Simulation summary

1. 3C-SiC:In (F-43m, 0.926% of C sites, [In] = 4.5×10²⁰ cm⁻³), periodically doped with neutral impurities, r2SCAN cell parameters from before doping, excluding SOC: r²SCAN (remark: not checked against measurements) total spin moment per impurity 1 μ_B, spin magnetic moment at the In site 0.21 μ_B, magnetization on the sites adjacent to In 0.18 μ_B
2. Ta-doped 2H-MoTe2 (P63/mmc, 12.5% of Mo sites substituted, 1.6×10²¹ cm⁻³), bulk layered host at its undoped r2SCAN+rVV10 lattice constants, regularly spaced neutral dopants, without spin-orbit effects: HSE06 on r2SCAN+rVV10 geometries (remark: not checked against measurements) total spin moment per impurity 0.33 μ_B, spin magnetic moment at the Ta site 0.04 μ_B, magnetization on the sites adjacent to Ta 0.00 μ_B